crystal	space group	functional	result
Hf1 Nb1 O4	I-4m2, tetragonal	MACE-MPA-0 (machine-learned potential)	lowest optical-branch frequency at the BZ center (negative for an imaginary mode) 77.09 cm⁻¹
SnZr2MoS8	P3m1	LDA	electronic DOS in a window of about ±0.4 eV centered on the Fermi energy 0.257 states/eV per atom
Eu3Ga2As4	C2/c	PBE+U	magnetic moment per atom 2.3 μ_B/atom
InGaTeSe	P2/m	PET-OMat-S (machine-learned potential)	volume 26 A^3/atom